Calculated properties

NpPt (space group Cmcm), (010) surface, 5.1 Å film | PBEsol+SOC | WF: 3.20 eV
Hf4AuSnN2 (space group P-6m2), (11-20) slab, thickness t = 8.1 Å | r²SCAN+SOC | WF: 3.65 eV
Ta6CrRu (space group I4/mmm), (100) slab, thickness t = 6.7 Å | DFT-PBEsol | WF: 4.67 eV
HfNi4P2 (space group P42/mnm), (001) slab, thickness t = 7.1 Å | DFT-r2SCAN | WF: 4.61 eV
WIr2In (space group P4/mmm), (110) surface, 8.1 Å film | r²SCAN+SOC | WF: 4.69 eV
BaRu2BP (space group I4mm), (100) surface, 8.0 Å film | TM | WF: 3.75 eV
TaRh (space group P2/m), (001) slab, thickness t = 18.1 Å | optB86b-vdW | WF: 4.66 eV
TaW2Mo8 (space group C2/m), (001) slab, thickness t = 5.9 Å | optPBE-vdW | WF: 4.09 eV
Sc2HfGa, (110)-oriented slab, approximately 9 Å thick, indexed in the ordered unit cell, with Pb on the outermost Ga sites | DFT-HSE06 | WF: 4.01 eV
CoPdNi5 (space group R3m), (11-20) slab, thickness t = 5.0 Å | DFT-r2SCAN | WF: 4.46 eV
ZnGa4Al5 (space group P2/m), (110) slab, thickness t = 8.1 Å | DFT-PBEsol | WF: 4.32 eV
Y6Al2N (space group Fm-3m), (111) surface, 21.9 Å film | DFT (LDA) | WF: 3.76 eV
ordered RuGe0.25Si0.75 (space group P4/mmm), (110) slab, thickness t = 6.2 Å | DFT-HSE06 | WF: 4.86 eV
Sc2NiIn (space group P4/mmm), (110) slab, thickness t = 6.7 Å | DFT-PBEsol | WF: 3.84 eV
La2PdAl6 (space group P-3m1), (10-10) slab, thickness t = 10.5 Å | DFT-HSE06 | WF: 3.02 eV
TaPd2 (space group I4/mmm), (001) slab, thickness t = 16.7 Å | HSEsol | WF: 5.34 eV